We ran PET-MAD-S 1.6 (machine-learned potential) on BaCaZn (space group P4/mmm) and found that its shear modulus (Hill average) is 13.61 GPa, its Young's modulus (Hill average) is 32.99 GPa, its elastic constant C11 is 37.98 GPa, its elastic constant C12 is 7.37 GPa, its elastic constant C13 is 12.25 GPa and its elastic constant C33 is 31.91 GPa.
When Al3 As1 P2 (space group I-4m2) is calculated with GFN1-xTB (tight binding), the shear modulus (Hill average) is 34.81 GPa, the Young's modulus (Hill average) is 89.41 GPa, the elastic constant C11 is 123.9 GPa, the elastic constant C12 is 29.94 GPa, the elastic constant C13 is 53.88 GPa and the elastic constant C33 is 98.95 GPa.